## ordered Sc₂Te₂.₅Se₀.₅ [C2/m], at 600 K
r2SCAN+rVV10 results
median vg of heat-carrying phonons along the κ_max direction: 1.3 km/s
median phonon lifetime (heat-carrying modes, κ_max direction): 6.1 ps

## AgMnLa₂As₂O₂ [P4̄m2], at 600 K
r2SCAN meta-GGA results
median vg of heat-carrying phonons along the κ_max direction: 1.8 km/s
median phonon lifetime (heat-carrying modes, κ_max direction): 2.2 ps

## Ga₂MgSe₄ [R3̄m], at 600 K
r2SCAN+rVV10 results
median speed of heat-carrying phonons along the lowest-κ direction: 1.6 km/s
median heat-carrier lifetime in the least thermally conductive direction: 53 ps

## BaSn(BO3)2 [R-3], at 600 K
r2SCAN meta-GGA results
median vg of heat-carrying phonons along the κ_max direction: 2.1 km/s
median phonon lifetime (heat-carrying modes, κ_max direction): 3.4 ps

## SnNiCu₂O₄ [P2/m], at 600 K
r2SCAN+U results
median speed of heat-carrying phonons along the lowest-κ direction: 2.1 km/s
median heat-carrier lifetime in the least thermally conductive direction: 16 ps

## CoS [C2/m], at 300 K
r2SCAN+rVV10 results
median vg of heat-carrying phonons along the κ_max direction: 2.4 km/s
median phonon lifetime (heat-carrying modes, κ_max direction): 8.7 ps

## InSe [C2/m], at 300 K
r2SCAN+rVV10 results
median vg of heat-carrying phonons along the κ_max direction: 1.5 km/s
median phonon lifetime (heat-carrying modes, κ_max direction): 23 ps

## HgZnS2 [P-4m2], at 300 K
r2SCAN meta-GGA results
median speed of heat-carrying phonons along the lowest-κ direction: 1.2 km/s
median heat-carrier lifetime in the least thermally conductive direction: 13 ps

## Zn₂YLaAs₂O₂ [P4mm], at 600 K
r2SCAN meta-GGA results
median speed of heat-carrying phonons along the lowest-κ direction: 2.0 km/s
median heat-carrier lifetime in the least thermally conductive direction: 13 ps

## TaTe₄ [P4/ncc], at 300 K
r2SCAN+rVV10 results
median vg of heat-carrying phonons along the κ_max direction: 2.1 km/s
median phonon lifetime (heat-carrying modes, κ_max direction): 41 ps

## Zr₃ScSb₂ [I4mm], at 600 K
r2SCAN meta-GGA results
median speed of heat-carrying phonons along the lowest-κ direction: 2.3 km/s
median heat-carrier lifetime in the least thermally conductive direction: 19 ps

## O3-RhNaO₂, at 300 K
r2SCAN meta-GGA results
median vg of heat-carrying phonons along the κ_max direction: 3.2 km/s
median phonon lifetime (heat-carrying modes, κ_max direction): 18 ps

## Cs2P2Se6 [Immm], at 300 K
r2SCAN+rVV10 results
median speed of heat-carrying phonons along the lowest-κ direction: 0.97 km/s
median heat-carrier lifetime in the least thermally conductive direction: 7.8 ps

## Bi₂DyO₄Cl [P4/mmm], at 600 K
r2SCAN meta-GGA results
median speed of heat-carrying phonons along the lowest-κ direction: 1.4 km/s
median heat-carrier lifetime in the least thermally conductive direction: 11 ps

## Ga₂Mn₂Se₅ [P3̄m1], at 300 K
r2SCAN+rVV10 results
median speed of heat-carrying phonons along the lowest-κ direction: 1.4 km/s
median heat-carrier lifetime in the least thermally conductive direction: 85 ps

## Ga2AlAsTe3 [Cm], at 300 K
r2SCAN+rVV10 results
median vg of heat-carrying phonons along the κ_max direction: 1.4 km/s
median phonon lifetime (heat-carrying modes, κ_max direction): 20 ps

## Ca6Ni5O15 [P21], at 600 K
r2SCAN+U results
median speed of heat-carrying phonons along the lowest-κ direction: 2.3 km/s
median heat-carrier lifetime in the least thermally conductive direction: 3.2 ps

## pseudolyonsite (V₂Cu₃O₈), at 600 K
r2SCAN meta-GGA results
median vg of heat-carrying phonons along the κ_max direction: 2.9 km/s
median phonon lifetime (heat-carrying modes, κ_max direction): 5.7 ps

## YbOCl [R3̄m], at 600 K
r2SCAN+rVV10 results
median vg of heat-carrying phonons along the κ_max direction: 2.0 km/s
median phonon lifetime (heat-carrying modes, κ_max direction): 8.5 ps

## WSeS [P3̄m1], at 300 K
r2SCAN+rVV10 results
median speed of heat-carrying phonons along the lowest-κ direction: 1.3 km/s
median heat-carrier lifetime in the least thermally conductive direction: 130 ps

## Mn₃Sr₄O₈Cl₂ [I4/mmm], at 300 K
r2SCAN+U+rVV10 results
median speed of heat-carrying phonons along the lowest-κ direction: 1.9 km/s
median heat-carrier lifetime in the least thermally conductive direction: 11 ps

## AlAgSe₂ [P4₂/m], at 300 K
r2SCAN+rVV10 results
median speed of heat-carrying phonons along the lowest-κ direction: 0.97 km/s
median heat-carrier lifetime in the least thermally conductive direction: 9.8 ps

## MgBiO₂F [P4mm], at 600 K
r2SCAN+rVV10 results
median vg of heat-carrying phonons along the κ_max direction: 2.2 km/s
median phonon lifetime (heat-carrying modes, κ_max direction): 6.3 ps

## Y2HfO5 [Pnma], at 600 K
r2SCAN meta-GGA results
median vg of heat-carrying phonons along the κ_max direction: 2.3 km/s
median phonon lifetime (heat-carrying modes, κ_max direction): 3.6 ps